DFT results

Task: estimate the LDA result for tetragonal AgGaGeSe4 (I-4, No. 82).
Answer: CBM effective mass 0.11 m₀

Task: estimate the GAM result for cubic TaPtCuZn (F-43m, No. 216).
Answer: heat of formation -0.17 eV atom⁻¹

Task: estimate the PBEsol result for cubic NbNi2In (Fm-3m, No. 225).
Answer: D(E) averaged from about 0.2 eV below to about 0.2 eV above EF 0.645 states/eV per atom, Fermi-surface average of vF 3.194 10⁵ m/s, G_VRH 54.52 GPa, Young's modulus (Voigt–Reuss–Hill average) 149.1 GPa, elastic constant C11 222.3 GPa and elastic constant C12 168.8 GPa

Q: What does rMS-RPBEl give for monoclinic Fe2Bi2O7 (C2/m, No. 12)?
A: The calculated electronic band gap is 0.32 eV.